mBJ gives monoclinic ordered SnS<sub>0.5</sub>Te<sub>0.25</sub>Se<sub>0.25</sub> [#6] (biaxially strained by -2.4% in the (001) plane) an electron effective mass m* of 0.34 m0. DFT-r2SCAN gives monoclinic Al<sub>3</sub>As<sub>2</sub>Sb [#6] an electron effective mass m* of 0.33 m0. PBE+D3(BJ)-ATM predicts that orthorhombic sodium hydroxide (remark: doubtful) has a hole effective mass m<sub>h</sub>* harmonically averaged over directions of 1.407 m0. DFT-r2SCAN gives PdPt3SiGe3 [Pm] (+1.6% biaxial strain in the (010) plane) an electronic DOS in a window of about ±0.2 eV centered on the Fermi energy of 0.240 states/eV per atom. DFT-PBEsol gives rhombohedral CaMgOS [#160] a mass per unit volume of 3.019 g/cm3, a nearest-neighbor distance averaged over all atoms of 2.409 angstrom, an a-axis length of 3.518 angstrom, a length of lattice vector c of 17.31 angstrom and an average nearest-neighbor distance at the 3-coordinate Ca site of 2.381 angstrom. rVV10 gives rhombohedral tin telluride [#166] (with the lattice vectors of GeTe) a nearest-neighbor distance averaged over all atoms of 3.088 angstrom and an average nearest-neighbor distance at the 3-coordinate Sn site of 3.088 angstrom. DFT-r2SCAN gives triclinic Na<sub>3</sub>Cr<sub>6</sub>Ag<sub>2</sub>O<sub>12</sub> [#2] a net magnetic moment μ of 0.7 μB per atom. DFT-r2SCAN predicts that monoclinic ordered LiTa<sub>0.5</sub>Nb<sub>0.5</sub>O<sub>3</sub> [#5] (biaxially strained by +2% in the (100) plane) has an atomic volume of 12 A^3/atom. Experiment gives MnCo2Ge (Fm-3m) a saturation moment per atom of 1.23 μB (Heusler). WC gives MnCo2Ge [Fm-3m] a net magnetic moment μ of 1.3 μB per atom. PET-OMat-S (machine-learned potential) predicts that orthorhombic CrSnS<sub>4</sub> [#65] (remark: without LO-TO splitting) has a highest optical phonon frequency at Γ of 346 cm^-1. SevenNet-0 (machine-learned potential) gives orthorhombic BaPbZr<sub>2</sub>O<sub>6</sub> [#25] an atomic volume of 15 A^3/atom. DFT-PBE predicts that Nb [Fm-3m] has an electronic DOS in a window of about ±0.2 eV centered on the Fermi energy of 1.532 states/eV per atom and an avg. Fermi velocity v<sub>F</sub> of 4.894 10⁵ m/s. DFT-PBEsol predicts that orthorhombic TiWO<sub>5</sub> [#38] (biaxially strained by +2.4% in the (001) plane) has an E<sub>strain</sub> of 22.93 meV/atom and a mean in-plane normal stress in the tension-positive convention of 11.65 GPa. revTPSS gives L12 Fe<sub>3</sub>Ni (biaxially strained by -3.6% in the (111) plane) an electronic DOS in a window of about ±0.2 eV centered on the Fermi energy of 1.241 states/eV per atom, a degree of spin polarisation around E<sub>F</sub> of 16.07 % and a highest spin magnetic moment among all atomic sites of 1.770 μB. DFT-PBE predicts that orthorhombic Mn<sub>3</sub>Co<sub>3</sub>Sn<sub>2</sub> [#38] (biaxially strained by -2% in the (001) plane) has an atomic volume of 14 A^3/atom. PET-OMAD-S (machine-learned potential) predicts that HfTaSi4 [Amm2] has an incompressibility of 149 GPa.